r2SCAN run on PdCu5Al2 (Pbam, No. 55) finished: width of the hyperbolic energy window = 0.00 eV, chroma = 15, perceptual lightness L* = 79.9, a* (CIE 1976 L*a*b*) = 9, CIELAB b* = 12, minimum ħω_p over polarizations = 6.71 eV
r2SCAN run on Cu10In7 (C2/m), (20-1) surface finished: surface energy per unit area = 1.13 J m⁻²
r2SCAN run on (10-11)-oriented RbLiCrO4 surface (P31c, No. 159), NM calculation finished: surface energy per unit area = 0.43 J m⁻²
HSEsol run on MgZn4Te5 (P3m1, No. 156) finished: cell volume per atom = 29.0 Å³/atom